an extra Mo atom in amorphous GeO2, mean over cells' lowest sites by DD-PBE0 on r2SCAN geometries (remark: not checked against measurements; a learned potential made the glass) => trap level Et − Ev (+1/0) 4.96 eV
an extra Al atom in hydrogenated amorphous silicon nitride (SiN:H) with 20% H, mean over cells' lowest sites by PBEsol on r2SCAN geometries (remark: not checked against measurements; the glass is a bond-switching model; the guest binds to a flaw of the glass in some cells) => trap level Et − Ev (+3/+1) 0.35 eV
HfZrO4 (P21), As on Hf's site, an ordered alloy by G0W0 from r2SCAN + r2SCAN relaxation energies (remark: the host's gap may be too narrow; not converged with the cell's size; not checked against measurements) => trap level Et − Ev (+1/−1) 2.56 eV
tetragonal Zn2SnO4 (zinc orthostannate) (P4122), Bi-for-Zn substitution, 4c site, 4-fold coordinated by oxygen, average site–O distance 1.99 Å by HSE06 (remark: spin-orbit coupling matters here, and is left out; the host's gap may be too narrow) => trap level Et − Ev (+2/+1) 0.75 eV, trap depth Ec − Et (+2/+1) 2.58 eV
wurtzite zinc oxide, missing O atom complexed with a Li-for-Zn substitution, most stable geometry for each charge state by HSE06 (remark: not checked against measurements) => trap level Et − Ev (+1/−1) 2.32 eV, pressure coefficient of the (+1/-1) transition level relative to the valence band maximum -55 meV/GPa, pressure coefficient of the depth of the (+1/-1) charge transition level below the conduction band edge 71 meV/GPa
a vacancy of Ge in free-standing monolayer GeS (puckered) by r2SCAN+rVV10 (remark: such values missed their lab check) => trap level Et − Ev (+1/0) -0.29 eV, trap depth Ec − Et (+1/0) 2.27 eV, (+1/0) transition level referenced to vacuum -5.62 eV, trap level Et − Ev (0/−2) 1.34 eV, trap depth Ec − Et (0/−2) 0.64 eV, (0/-2) transition level referenced to vacuum -4.00 eV
zinc-blende CdS (F-43m), interstitial Cr by r2SCAN with HSE06 band edges (remark: a lower state may be missing; less sure for a partly filled d or f shell) => trap level Et − Ev (+2/+1) 1.05 eV, trap depth Ec − Et (+2/+1) 1.05 eV
diamond (carbon), Rh substitutional by DD-RSH-CAM (remark: less sure for a partly filled d or f shell) => trap level Et − Ev (+1/0) 3.12 eV, trap depth Ec − Et (+1/0) 2.44 eV, trap level Et − Ev (0/−1) 4.38 eV, trap depth Ec − Et (0/−1) 1.17 eV
cubic Y2O3 (Ia-3), interstitial Ru by r2SCAN with HSE06 band edges (remark: a lower state may be missing; less sure for a partly filled d or f shell; the host's gap may be too narrow) => trap level Et − Ev (+2/+1) 3.60 eV, trap depth Ec − Et (+2/+1) 2.05 eV, trap level Et − Ev (+1/0) 4.12 eV, trap depth Ec − Et (+1/0) 1.54 eV, trap level Et − Ev (0/−2) 4.75 eV, trap depth Ec − Et (0/−2) 0.91 eV
added Ru atom in a-TiO2, ground-state site in each structural model, averaged over models by r2SCAN+rVV10 on r2SCAN geometries (remark: not checked against measurements; a learned potential made the glass) => trap level Et − Ev (+4/+3) 1.54 eV, trap level Et − Ev (+3/+2) 1.95 eV
alpha-Si3N4 (P31c), Pd on Si's site, on the 6c site with 4 N neighbours at a mean 1.74 Å by r2SCAN with HSE06 band edges (remark: less sure for a partly filled d or f shell; a charge may not be stable; the carriers may be the host's own; the host's gap may be too narrow) => trap level Et − Ev (+2/+1) 0.24 eV, trap depth Ec − Et (+2/+1) 5.89 eV
monoclinic ordered In0.125Al0.875N (Cm), O-for-N substitution, at the 4b lattice site of an ordered alloy, surrounded by 3 aluminum and 1 indium atoms averaging 1.92 Å from the site by HSE06 (remark: a lower state may be missing; a charge may not be stable; the host's gap may be too narrow; this method missed its lab check) => trap level Et − Ev (+1/0) 4.22 eV, trap depth Ec − Et (+1/0) 0.33 eV, trap level Et − Ev (0/−1) 4.28 eV, trap depth Ec − Et (0/−1) 0.27 eV
O-site N in amorphous Ga-Zn mixed oxide ([Ga]:[Zn] = 5:1), O site, first coordination shell in the undefected structure: 3 Ga at 1.86, 1.89, 1.98 Å by r2SCAN (remark: a learned potential made the glass; not checked against measurements, and a related check on crystals missed; one site in one model; may include the glass's own relaxation) => trap level Et − Ev (+1/−1) 0.62 eV
interstitial Te inside the layer in free-standing monolayer 2H-WTe2 by rev-vdW-DF2 (remark: an unsure charge correction; such values missed their lab check) => trap level Et − Ev (−1/−2) 1.67 eV, trap depth Ec − Et (−1/−2) -0.57 eV, (-1/-2) transition level referenced to vacuum -3.23 eV
Ta_W–H_ad complex in free-standing monolayer 2H-WS2 by rev-vdW-DF2 (remark: the same atoms are lower as another defect; such values missed their lab check) => trap level Et − Ev (0/−1) 1.98 eV, trap depth Ec − Et (0/−1) -0.12 eV, (0/-1) transition level referenced to vacuum -3.95 eV
cubic MgO (magnesium oxide) (Fm-3m), interstitial Cr by HSE06 (remark: a lower state may be missing; less sure for a partly filled d or f shell; the host's gap may be too narrow; the guest may have taken a host atom's site; this method missed its lab check) => trap level Et − Ev (+3/+2) 2.80 eV, trap depth Ec − Et (+3/+2) 3.74 eV